First-principles data

Within DFT-r2SCAN, the (116) surface of HfGa2 (I41/amd) is found to have a surface energy per unit area of 1.34 J m-2.
LaAg13Al12O26 (R-3) was studied in DFT-r2SCAN, where its E_form equals -2.15 eV per atom.
Within DFT-r2SCAN, GaAsSe (R-3m) is found to have an E_form of -0.45 eV per atom.
Within DFT-r2SCAN, a neutral Se monovacancy (V(Se)) in Na3LiW2Mo4Se8 (P-1) is found to have a change in total supercell magnetisation on introducing a vacancy of 0.00 μ_B.
Within DFT-HSE06, La3IrO6 (R-3) is found to have a net magnetic moment μ of 0.00 μ_B/atom.
Pt2SiP6 (P2_1/c) was studied in DD-r²SCANH with spin-orbit coupling, where its lowest direct band-to-band transition energy minus band gap in DD-r2SCANH equals 0.11 eV.
tetragonal perovskite SrHfO3 was studied in r²SCAN+U ΔSCF, scaled to measurement, where its estimated energy of the first Ce³⁺ 4f–5d absorption band equals 3.86 eV.
Within DFT-r2SCAN, Be8BCl3F16 (P2) is found to have an E_form of -3.14 eV per atom.
The (150) surface of Ge2Te2Se (Cmc21) was studied in DFT-r2SCAN, where its r2SCAN energy change on adsorption of H2O without dissociation equals -0.35 eV.
the Al7As4PS3 (110) surface (Pmc2_1) was studied in r²SCAN+rVV10, where its surface energy per unit area equals 0.77 J m-2.
Within r²SCAN+rVV10, SnSe2 (C2/m) is found to have a ρ_calc of 5.83 g/cm^3, an E_hull (compound itself excluded from the hull) of 27 meV/atom and a cohesive energy per atom of 3.37 eV per atom. When SnSe2 (P-3m1) is measured, the cohesive energy is 3.03 eV per atom (heats of formation). When SnSe2 (trigonal, P-3m1) is measured, the density is 6.01 g/cm³.
Ca7Mn16ZnAs16 (Cm) was studied in DFT-r2SCAN, where its E_form equals -0.83 eV per atom.
The (210) surface of C15 HfW2 (Fd-3m) was studied in DFT-r2SCAN, where its surface energy per unit area equals 3.41 J m-2.
Na3TeF (Pm-3m) was studied in r²SCAN+rVV10, where its volume equals 20.0 Å^3/atom.
Within DFT-r2SCAN, TiTaNi6 (I4/mmm) (no spin) is found to have an E_form of -0.39 eV per atom.
the TiMoN2 (001) surface (Pmm2) was studied in DFT-r2SCAN, where its surface energy per unit area equals 3.21 J m-2.